CoCa7N6 in Pbcn, #60 by r2SCAN → principal component of the electric field gradient at the cobalt site -1.68 ×10²¹ V/m², cobalt electric field gradient (EFG) asymmetry parameter 0.91, Co quadrupolar coupling constant CQ (absolute value) 17.1 MHz, highest zero-field quadrupole resonance frequency of the Co nuclei 3.34 MHz
Ca2SeS in P4/nmm by r2SCAN → principal component of the electric field gradient at the selenium site 1.23 ×10²¹ V/m², selenium electric field gradient (EFG) asymmetry parameter 0.00, principal component of the electric field gradient at the sulfur site -0.65 ×10²¹ V/m², sulfur electric field gradient (EFG) asymmetry parameter 0.00, S quadrupolar coupling constant CQ (absolute value) 1.10 MHz, highest zero-field quadrupole resonance frequency of the S nuclei 0.549 MHz
Cr2SnTe4 in Fd-3m by r2SCAN+rVV10 → principal component of the electric field gradient at the chromium site -1.08 ×10²¹ V/m², chromium electric field gradient (EFG) asymmetry parameter 0.00, Cr quadrupolar coupling constant CQ (absolute value) 3.91 MHz, highest zero-field quadrupole resonance frequency of the Cr nuclei 1.95 MHz, principal component of the electric field gradient at the tin site 0.00 ×10²¹ V/m², principal component of the electric field gradient at the tellurium site 25.9 ×10²¹ V/m²
C10H20I2N2O2Si2 in P21/c by r2SCAN+rVV10 → principal component of the electric field gradient at the nitrogen site -6.65 ×10²¹ V/m², nitrogen electric field gradient (EFG) asymmetry parameter 0.22, N quadrupolar coupling constant CQ (absolute value) 3.28 MHz, highest zero-field quadrupole resonance frequency of the N nuclei 2.65 MHz, principal component of the electric field gradient at the silicon site 11.6 ×10²¹ V/m², silicon electric field gradient (EFG) asymmetry parameter 0.18
Rh2PdCoO6 in Cmmm, #65 by r2SCAN+U → principal component of the electric field gradient at the cobalt site 8.44 ×10²¹ V/m², cobalt electric field gradient (EFG) asymmetry parameter 0.05, Co quadrupolar coupling constant CQ (absolute value) 85.7 MHz, highest zero-field quadrupole resonance frequency of the Co nuclei 18.4 MHz, principal component of the electric field gradient at the rhodium site -7.51 ×10²¹ V/m², rhodium electric field gradient (EFG) asymmetry parameter 0.91
ScTi2Mn9 in R-3m by r2SCAN → principal component of the electric field gradient at the scandium site 0.13 ×10²¹ V/m², scandium electric field gradient (EFG) asymmetry parameter 0.00, Sc quadrupolar coupling constant CQ (absolute value) 0.699 MHz, highest zero-field quadrupole resonance frequency of the Sc nuclei 0.150 MHz, principal component of the electric field gradient at the titanium site -1.88 ×10²¹ V/m², titanium electric field gradient (EFG) asymmetry parameter 0.00
SiO2 in C2/c, #15 by r2SCAN → principal component of the electric field gradient at the silicon site 0.57 ×10²¹ V/m², silicon electric field gradient (EFG) asymmetry parameter 0.48
Cu2Ca3Ge2 in Pbcm, #57 by r2SCAN → principal component of the electric field gradient at the copper site 9.68 ×10²¹ V/m², copper electric field gradient (EFG) asymmetry parameter 0.04, Cu quadrupolar coupling constant CQ (absolute value) 51.5 MHz, highest zero-field quadrupole resonance frequency of the Cu nuclei 25.7 MHz
WTi2 in P-3m1, #164 by r2SCAN → principal component of the electric field gradient at the titanium site 0.27 ×10²¹ V/m², titanium electric field gradient (EFG) asymmetry parameter 0.00, Ti quadrupolar coupling constant CQ (absolute value) 1.64 MHz, highest zero-field quadrupole resonance frequency of the Ti nuclei 0.351 MHz, principal component of the electric field gradient at the tungsten site -16.3 ×10²¹ V/m², tungsten electric field gradient (EFG) asymmetry parameter 0.00
Ca8CuAg2 in Cm by r2SCAN → principal component of the electric field gradient at the copper site -0.91 ×10²¹ V/m², copper electric field gradient (EFG) asymmetry parameter 0.22, Cu quadrupolar coupling constant CQ (absolute value) 4.85 MHz, highest zero-field quadrupole resonance frequency of the Cu nuclei 2.45 MHz, principal component of the electric field gradient at the silver site -5.97 ×10²¹ V/m², silver electric field gradient (EFG) asymmetry parameter 0.64
TiCrAgSe4 in Ima2, #46 by r2SCAN → principal component of the electric field gradient at the titanium site 1.24 ×10²¹ V/m², titanium electric field gradient (EFG) asymmetry parameter 0.88, Ti quadrupolar coupling constant CQ (absolute value) 7.40 MHz, highest zero-field quadrupole resonance frequency of the Ti nuclei 1.45 MHz
ZnCo2Y5 in I4/mcm, #140 by r2SCAN → principal component of the electric field gradient at the cobalt site 1.81 ×10²¹ V/m², cobalt electric field gradient (EFG) asymmetry parameter 0.19, Co quadrupolar coupling constant CQ (absolute value) 18.4 MHz, highest zero-field quadrupole resonance frequency of the Co nuclei 3.93 MHz, principal component of the electric field gradient at the zinc site 0.18 ×10²¹ V/m², zinc electric field gradient (EFG) asymmetry parameter 0.00
AuFeTe4 in C2/m, #12 by r2SCAN+rVV10 → principal component of the electric field gradient at the iron site 12.2 ×10²¹ V/m², iron electric field gradient (EFG) asymmetry parameter 0.24
NpRbO4 in P2_1/c, #14 by r2SCAN → principal component of the electric field gradient at the rubidium site -4.60 ×10²¹ V/m², rubidium electric field gradient (EFG) asymmetry parameter 0.50, Rb quadrupolar coupling constant CQ (absolute value) 14.9 MHz, highest zero-field quadrupole resonance frequency of the Rb nuclei 7.73 MHz, principal component of the electric field gradient at the neptunium site 82.2 ×10²¹ V/m², neptunium electric field gradient (EFG) asymmetry parameter 0.49
CsKIn2Cl4 in P2/m by r2SCAN+rVV10 → principal component of the electric field gradient at the cesium site -2.63 ×10²¹ V/m², cesium electric field gradient (EFG) asymmetry parameter 0.87, Cs quadrupolar coupling constant CQ (absolute value) 0.218 MHz, highest zero-field quadrupole resonance frequency of the Cs nuclei 0.043 MHz, principal component of the electric field gradient at the potassium site 0.47 ×10²¹ V/m², potassium electric field gradient (EFG) asymmetry parameter 0.83
Ni3RhCu in P21/m by r2SCAN → principal component of the electric field gradient at the rhodium site 2.10 ×10²¹ V/m², rhodium electric field gradient (EFG) asymmetry parameter 0.59, principal component of the electric field gradient at the copper site 0.39 ×10²¹ V/m², copper electric field gradient (EFG) asymmetry parameter 0.40, Cu quadrupolar coupling constant CQ (absolute value) 2.10 MHz, highest zero-field quadrupole resonance frequency of the Cu nuclei 1.08 MHz